First-principles data

With r2SCAN meta-GGA, we obtain for a neutral phosphorus vacancy (VP) in Sn₂P₂S₆ (tin hypothiodiphosphate) in #7 (2a site (0.33, 0.14, 0.77), P-rich conditions) a defect formation energy of 2.48 eV. With r2SCAN meta-GGA, we obtain for a neutral zirconium vacancy (VZr) in ordered PbZr₀.₂₅Ti₀.₇₅O₃ in #107 (zirconium-rich environment) an unrelaxed defect formation energy of 17.40 eV and a change in total magnetic moment of 2 μB. Calculations on a carbon atom occupying an oxygen lattice site (CO) in Y₂Si₂O₇ (YDS) in #11 (2e Wyckoff site, (x, y, z) = (0.99, 0.25, 0.34)) with r2SCAN with HSE06 band edges (remark: further charges may be stable) yield a full width at half maximum of the emission band at 300 K for electron capture at charge +2 of 0.95 eV. Calculations on N on O's site in scheelite-type YVO4 in I41/a with HSE06 hybrid DFT (remark: further charges may be stable) yield a (+3/+2) CTL above the VBM of 1.17 eV, a (+3/+2) CTL below the CBM of 3.23 eV, a (+2/+1) CTL above the VBM of 1.63 eV, a (+2/+1) CTL below the CBM of 2.77 eV, a (+1/0) CTL above the VBM of 2.01 eV and a donor ionization energy (+1/0) of 2.39 eV. With r2SCAN+U, we obtain for the (210) surface of rock-salt MnO in Fm-3m (ending in MnO over MnO, from the bulk band edges) an ionization potential (IP) of 4.38 eV. With r2SCAN with HSE06 band edges, we obtain for a lithium atom occupying a zinc lattice site (LiZn) in stannite CuZn₂GaS₄ an acceptor ionization energy (0/-1) of 0.11 eV and a (0/-1) CTL below the CBM of 2.52 eV. With r2SCAN meta-GGA, we obtain for rocksalt silver(I) chloride(100) (AgCl-terminated, with AgCl beneath) a scalar surface stress ½ Tr f (positive if tensile) of 0.7 N/m. With HSE06 hybrid DFT, we obtain for an arsenic vacancy (VAs) in As1 Mg1 P1 Si1 in #24 an acceptor ionization energy (0/-1) of 1.17 eV and a (0/-1) CTL below the CBM of 0.72 eV.